DFT results

Cr2GaC MAX phase, uniaxial strain ∥ [0001]: +2%; TM; calculated VBM–CBM gap: 0.00 eV [measured: unstrained Cr2GaC (Cr2AlC type, P63/mmc): band gap 0 eV (a metal, no gap)]
CsTlLi2Br4 [I-42m, no. 121]; HSE06 hybrid DFT; average volume per atom: 34.5 A^3/atom
HfZrCu2Ga2 [P-6m2, no. 187], P-6m2-ordered, unlike-pair fraction 50%; r2SCAN meta-GGA; mean density of states in a window of roughly ±0.4 eV centred on EF: 0.604 states/eV per atom
C18H4Cl4P4S4 [P-1, no. 2]; rVV10 (remark: doubtful: the cells may differ in a second way, such as a distortion that only some of them made, so their differences needn't come from the stated change); electron effective mass: 2.82 m_0